PBEsol ΔSCF on r2SCAN+rVV10 geometries run on clean h-La2O3(0001) surface, I atom (bonded to 3 La of the surface) of reacted SiH2I2 (split into H2ISi (on La and O) and I (on La)), coverage 0.83 per nm² (remark: its lab check passed, but had no case like this; other products may be lower; a little less sure, as it converged slowly) finished: I 3d5/2 core-level binding energy (CLBE, from the surface's pre-adsorption vacuum level, aligned to one measured peak) = 623.52 eV
rev-vdW-DF2 run on Rh(110) with one Rh atom 5.2 Å below the surface replaced by Zr finished: signed vertical distance of Zr above the clean slab's top atoms = -5.24 Å, distance of Zr from the ideal lattice position = 0.01 Å, minimum Zr–Rh interatomic distance = 2.68 Å, partial charge on Zr from Bader analysis = 1.57 e, largest shift in a host atom's position = 0.11 Å